Computed values

MnZrAs₂O₈ in I4̄m2 / r2SCAN+U / largest on-site spin moment (sphere-integrated): 4.31 μB
Sr2Al3Ge in R-3m / DFT (r2SCAN) / occupation n_3p per Al atom: 2.4 / Al 3p-band center vs. E_F (occupied states): -2.84 eV / occupation n_4s per Ge atom: 1.5 / Ge 4s-band center vs. E_F (occupied states): -8.15 eV / occupation n_4p per Ge atom: 3.3 / Ge 4p-band center vs. E_F (occupied states): -2.47 eV
SnCuPd₄ in C2/m / DFT (r2SCAN) / bare conduction-electron plasma energy E_p: 6.04 eV / minimum Drude plasma frequency over polarization directions: 5.33 eV / plasmonic FOM (−Re ε/Im ε) at 633 nm: 0.56 / absorptance averaged over the solar spectrum in the opaque limit: 34 % / VLT (10 nm film): 31 % / energy width ΔE of the hyperbolic window: 0.00 eV
CdErCsTe₃ in Cmcm / r2SCAN+rVV10 (remark: 4f levels left out) / energy above hull (E_hull): 0.0 meV atom⁻¹ / mass density: 6.04 g/cc / E_form (SOC): -1.275 eV/atom; vs lab value: density = 6.016 g/cm³ (orthorhombic, X-ray density)
AgBaP in Cmcm / r2SCAN+rVV10 / mean Bader atomic volume of barium: 26.8 Å³ / mean Bader atomic volume of silver: 24.8 Å³ / mean Bader atomic volume of phosphorus: 29.9 Å³
Zn₅Pd₆V in Cmmm / DFT (r2SCAN) / density of electronic states at ε_F: 0.31 per eV per atom
AgLaSe₂ in P4̄2₁m / r2SCAN+rVV10 / compression modulus: 55 GPa
Ti₃NiS₆ in P3̄1c / DFT (r2SCAN) / 3d-projected local density of states at the Fermi level per eV per nickel atom: 0.77 / 3d-projected local density of states at the Fermi level per eV per titanium atom: 0.86 / 3p-projected local density of states at the Fermi level per eV per sulfur atom: 0.10
GaSr₄Sb₄ in P4₂/nmc / r2SCAN+rVV10 / nearest-neighbour bond length d(Ga–Sb): 2.69 Å / nearest-neighbour bond length d(Sr–Ga): 3.24 Å
I-WCu₂S₄ / GW (G0W0 from r2SCAN) / Z factor at the valence band edge: 0.72 / QP renormalization factor Z_CBM: 0.75
YPbNaBr₆ in P3̄1c / r2SCAN with spin–orbit coupling / valence-band spin splitting Δ_v: 0.00 meV / linear spin-splitting coefficient for holes: 0.00 eV Å / conduction-band spin splitting: 0.00 meV / conduction band spin splitting parameter α_c: 0.00 eV Å
Y2Ta4Ga3N3 in C2/c / DFT (r2SCAN) / average Bader charge of Y: 1.60 e / average Bader charge of Ta: 1.24 e / average Bader charge of Ga: -0.88 e / average Bader charge of N: -1.84 e
RuMg₂Si₂ in C2/m / DFT (r2SCAN) / Drude plasma frequency: 3.61 eV / root mean square (RMS) electron velocity on the Fermi surface: 4.81 ×10⁵ m/s / ρλ: 19.5 ×10⁻¹⁶ Ω m² / lowest free-carrier plasma energy: 3.10 eV / highest plasma frequency ω_p in any direction: 4.14 eV / product of bulk resistivity and mean free path (ρ_0λ) along the optimal axis: 14.5 ×10⁻¹⁶ Ω m²
Cu₄Pt in I4/m / DFT (r2SCAN) / volume-normalised absorption cross-section of a small spherical particle in water over 400–700 nm: 20 μm²/μm³ / volume-normalised absorption cross-section of a small spherical particle in water over 700–1350 nm: 4.7 μm²/μm³
C₉H₂₀Cl₄N₄O₂Si in P2₁ / r2SCAN+rVV10 / nearest-neighbour bond length d(H–C): 1.08 Å / nearest-neighbour bond length d(N–C): 1.28 Å / nearest-neighbour bond length d(C–O): 1.31 Å / nearest-neighbour N–N distance: 1.46 Å / nearest-neighbour bond length d(Si–O): 1.73 Å / nearest-neighbour bond length d(C–Cl): 1.77 Å
InBaSi in Imma / DFT (r2SCAN) / density of electronic states at ε_F: 0.33 per eV per atom
Al₂MoTi in P4/mmm / DFT (r2SCAN) / volume-normalised absorption cross-section of a small spherical particle in water over 400–700 nm: 15 μm²/μm³ / volume-normalised absorption cross-section of a small spherical particle in water over 700–1350 nm: 5.1 μm²/μm³
BiSnTi in Fddd / DFT (r2SCAN) / volume-normalised absorption cross-section of a small spherical particle in water over 400–700 nm: 11 μm²/μm³ / volume-normalised absorption cross-section of a small spherical particle in water over 700–1350 nm: 4.0 μm²/μm³
MnMg₂O₃ in P3̄m1 / r2SCAN+U / cell volume per atom: 9.9 A^3/atom
Au₂Ca₃Ba in C2/m / DFT (r2SCAN) / stiffness matrix element C11: 35.1 GPa / stiffness matrix element C12: 21.0 GPa / stiffness matrix element C13: 10.9 GPa / stiffness matrix element C22: 41.3 GPa / stiffness matrix element C23: 21.7 GPa / stiffness matrix element C33: 32.3 GPa
W₃PuK₂O₁₂ in R3̄m / DFT (r2SCAN) / energy separation to the next valence band of the same spin: 0.23 eV
SnCsBrF₂ in Cm / r2SCAN+rVV10 / energy above hull (E_hull): 40 meV atom⁻¹ / cohesion energy: 3.76 eV/atom / mass density: 4.61 g/cc / E_form (SOC): -2.255 eV/atom
Ba2CeCu2S5 in C2/m / r2SCAN with spin–orbit coupling / valence-band spin splitting Δ_v: 0.00 meV / linear spin-splitting coefficient for holes: 0.00 eV Å / conduction-band spin splitting: 0.00 meV / conduction band spin splitting parameter α_c: 0.00 eV Å
UTl₃F₈ in I4/mmm / r2SCAN+U shifted to the HSE06 gap / E_onset (direct absorption, α = 1/μm): 3.03 eV / calculated absorption edge offset above E_g: 0.10 eV / E_onset (direct absorption, α = 10/μm): 4.05 eV / coefficient of direct absorption for 589 nm light: 0.00 per μm / η_max of an ideal 0.5 μm thick solar cell (direct transitions only): 1.8 %